DFT results

formula; space group; system; measured; method; remark; heat of formation [eV per atom]
hexagonal CdAl2C; P6_3/mmc; -; -; MACE-MPA-0 (machine-learned potential); -; 0.03
orthorhombic TaNb5P6; Amm2; -; -; PET-OMat-S (machine-learned potential); -; -0.98
tetragonal dialuminum tritelluride; I4_1md; -; Al2Te3 (phase not stated): formation enthalpy -78 kcal/mol (298 K, combustion microbomb calorimetry); r2SCAN; -; -0.54
hexagonal NaNbSe2; P-6m2; -; -; LDA; doubtful: it includes the strain energy of another functional's geometry; -1.07
tetragonal Ba3ZnP2O; P4/mmm; -; -; r2SCAN; -; -1.44
tetragonal Cu5Al4; I4/mmm; -; -; PBEsol; -; -0.16
cubic TiBi; P2_13; -; -; vdW-DF-cx; doubtful: it includes the strain energy of another functional's geometry; -0.22
monoclinic Li2SnGeS4; Cm; -; -; r2SCAN; -; -0.90
tetragonal Ag7Ni2; I4/mmm; initial space group: Immm; -; PET-OMat-S (machine-learned potential); -; 0.07
rhombohedral Co3Ni3In2; R3m; -; -; PET-OMat-S (machine-learned potential); -; 0.12
orthorhombic GaBN2; Pmma; -; -; MACE-MPA-0 (machine-learned potential); doubtful: it includes the strain energy of another functional's geometry; -0.48
trigonal GeSb4STe6; P-3m1; -; -; PET-MAD-S 1.6 (machine-learned potential); doubtful: it includes the strain energy of another functional's geometry; -0.15
AgInSn; C2/m; -; -; r2SCAN; doubtful: it includes the strain energy of another functional's geometry; 0.09
orthorhombic ScSiGe; Cmcm; -; -; HSE06; doubtful: it includes the strain energy of another functional's geometry; -0.43
tetragonal Nb7Si; I4/mmm; -; -; r2SCAN; -; -0.10
Ta2Pt2S6TeSe; Cm; -; -; PBEsol; -; -0.62